We ran a calculation of effective masses (r²SCAN on HSE06's structure, without spin-orbit coupling) on AgAuSe in Cmme and found that its hole mass in the lightest direction is 0.19 mₑ, its hole mass in the heaviest direction is 1.11 mₑ, its holes' distance to the next band at their edge is 0.63 eV, its electrons' least distance to the next band, among the states near their edge is 0.71 eV, its holes' least distance to the next band, among the states near their edge is 0.54 eV and its mean mass of the heavier carrier in r2SCAN is 0.39 mₑ. When NaLaBiSb in P4/nmm is calculated with r²SCAN+rVV10, the net moment is 0.00 μB/atom. When PdLi2 in I4/mmm, #139 is calculated with GGA-PBEsol, the density is 4.86 g/cm³ and the states at Fermi level is 0.26 per eV per atom. We ran GGA-PBEsol on Sn3SrBa3Si in Pmm2, #25 and found that its energy of formation is -0.64 eV/atom. We ran r²SCAN on TlPdBa2 in P-3m1, #164 and found that its largest atomic moment is 0.01 μB, its magnetisation is 0.01 T and its size of the spin polarisation at Fermi level is 7 %. When NbTaAgS4 in P3m1, #156 is calculated with r²SCAN+rVV10, the volume is 18.7 Å³/atom. When NaGaBr3 in R-3 is calculated with r²SCAN, the net moment is 0.00 μB/atom. When KSbSe2 in Cc, #9 is calculated with DD-r²SCANH with spin-orbit coupling, the excess of the least direct gap over the band gap by DD-r2SCANH is 0.04 eV.